Computed values

- amorphous InGaZnO$_4$, In atom (neighbours O at 2.09, 2.14, 2.17, 2.32 and 2.41 Å; H at 1.90 Å; nearest metal Zn at 3.05 Å; 1.9 Å from the defect) at interstitial H (charge -1; as H on metal; nearest metals In at 1.9 Å, Zn at 2.1 Å, Ga at 2.1 Å, Zn at 2.3 Å and In at 3.1 Å): r2SCAN (remark: such values missed their lab check, which had only other elements; a learned potential made the glass; usually not the lowest form at this charge) ¹¹⁵In NQCC (C_Q) 302 MHz, η$_Q$ 0.28
- amorphous phase of In-Ga-Zn-O with 3:1:2 cation stoichiometry, In atom (bonded to 6 O at 2.07 to 2.52 Å), quenched sample no. 4, free of defects: r2SCAN (remark: such values missed their lab check, which had only other elements; a learned potential made the glass) ¹¹⁵In NQCC (C_Q) -246 MHz, η$_Q$ 0.48
- amorphous phase of In-Ga-Zn-O with 10:1:1 cation stoichiometry, In atom (bonded to 5 O at 2.04 to 2.33 Å), quenched sample no. 4, free of defects: r²SCAN with semicore states (remark: such values missed their lab check, which had only other elements; a learned potential made the glass) ¹¹⁵In NQCC (C_Q) 178 MHz
- amorphous phase of In-Ga-Zn-O with 2:1:1 cation stoichiometry, In atom (bonded to 6 O at 2.10 to 2.21 Å), quenched sample no. 7, free of defects: LAK on r²SCAN geometries (remark: such values missed their lab check, which had only other elements; a learned potential made the glass) ¹¹⁵In NQCC (C_Q) 100 MHz
- amorphous indium zinc oxide with an atomic In:Zn ratio of 5:1, In atom (bonded to 6 O; 3.87 Å from the defect) at an O vacancy (charge 0; the missing O was bonded to 3 In and 1 Zn; nearest metals In at 1.8 Å, Zn at 2.4 Å, In at 2.6 Å, In at 2.7 Å and In at 3.0 Å): LAK on r²SCAN geometries (remark: such values missed their lab check, which had only other elements; a learned potential made the glass; it may ionize in a larger cell) ¹¹⁵In NQCC (C_Q) 228 MHz
- amorphous In$_2$O$_3$, In atom (bonded to 5 O; 3.90 Å from the defect) at interstitial H (charge +1; as a hydroxyl; nearest metals In at 2.6 Å, In at 2.6 Å, In at 2.6 Å, In at 3.1 Å and In at 3.5 Å): HSE06 on r²SCAN geometries (remark: such values missed their lab check, which had only other elements; a learned potential made the glass) ¹¹⁵In NQCC (C_Q) 276 MHz
- amorphous phase of In-Ga-Zn-O with 1:1:2 cation stoichiometry, In atom (bonded to 5 O; 2.89 Å from the defect) at interstitial H (charge -1; as H on metal; nearest metals In at 1.8 Å, In at 2.0 Å, In at 2.9 Å, Zn at 3.0 Å and Zn at 3.0 Å): LAK on r²SCAN geometries (remark: such values missed their lab check, which had only other elements; a learned potential made the glass; usually not the lowest form at this charge; includes a lasting rearrangement of the glass) ¹¹⁵In NQCC (C_Q) -136 MHz
- amorphous indium zinc oxide with an atomic In:Zn ratio of 1:3, In atom (bonded to 6 O at 2.11 to 2.40 Å), quenched sample no. 2, free of defects: r2SCAN (remark: such values missed their lab check, which had only other elements; a learned potential made the glass) ¹¹⁵In NQCC (C_Q) -199 MHz, η$_Q$ 0.66
- amorphous phase of In-Ga-Zn-O with 2:2:1 cation stoichiometry, In atom (with a share of the trapped electrons; neighbours O at 2.13, 2.15, 2.16 and 2.44 Å; nearest metal Ga at 2.69 Å; 3.5 Å from the defect) at interstitial H (charge -1; as a hydroxyl; nearest metals Zn at 2.5 Å, In at 2.6 Å, In at 2.6 Å, Zn at 2.9 Å and Ga at 3.0 Å): LAK on r²SCAN geometries (remark: such values missed their lab check, which had only other elements; a learned potential made the glass; metals trap two of the electrons, and in HSE06 such forms are almost never as stable as charge +1; includes a lasting rearrangement of the glass; the sign means little, as η is near 1) ¹¹⁵In NQCC (C_Q) 210 MHz, η$_Q$ 0.96
- amorphous In-Ga-Zn oxide (In:Ga:Zn = 3:2:1), In atom (with a share of the trapped electrons; neighbours O at 2.11, 2.12, 2.23 and 2.63 Å; nearest metal In at 2.86 Å; 2.5 Å from the defect) at an O vacancy holding one H (charge -1; as H on metal; the missing O was bonded to 2 In and 1 Zn; nearest metals In at 2.0 Å, Zn at 2.3 Å, In at 2.5 Å, Ga at 2.8 Å and Ga at 3.4 Å): LAK on r²SCAN geometries (remark: such values missed their lab check, which had only other elements; a learned potential made the glass; it may ionize in a larger cell; metals trap two of the electrons, and in HSE06 such forms are almost never as stable as charge +1) ¹¹⁵In NQCC (C_Q) -343 MHz, η$_Q$ 0.56
- amorphous In-Ga-Zn oxide (In:Ga:Zn = 3:1:1), In atom (bonded to 5 O; 2.06 Å from the defect) at an O vacancy (charge 0; the missing O was bonded to 3 In and 1 Ga; nearest metals In at 2.1 Å, In at 2.1 Å, Ga at 2.2 Å, In at 2.4 Å and In at 2.6 Å): r2SCAN (remark: such values missed their lab check, which had only other elements; a learned potential made the glass; it may ionize in a larger cell) ¹¹⁵In NQCC (C_Q) -207 MHz, η$_Q$ 0.82
- amorphous indium gallium oxide with an atomic In:Ga ratio of 3:1, In atom (bonded to 5 O; 3.73 Å from the defect) at an O vacancy holding one H (charge +1; as H on metal; the missing O was bonded to 3 In and 1 Ga; nearest metals In at 2.0 Å, In at 2.2 Å, In at 2.3 Å, Ga at 2.9 Å and In at 3.7 Å): HSE06 on r²SCAN geometries (remark: such values missed their lab check, which had only other elements; a learned potential made the glass) ¹¹⁵In NQCC (C_Q) 340 MHz